Computed values

With r2SCAN+rVV10, we obtain for I-42d ZnGeAs2(101) on I-42d CdSiAs2(101), fit 2 a work of separation per unit interface area of 1.57 J/m2, a min. cross-interface atomic distance of 2.37 Å and an interfacial dipole step Δ_dip of 0.23 eV.
Calculations on Ti2AlN(10-10) (P63/mmc) deposited on Sn(101) (I41/amd) with r2SCAN+rVV10 yield a work of separation per unit area of 1.72 J/m2, a smallest cross-interface atomic separation of 2.71 Å and a contact potential difference of -0.05 eV.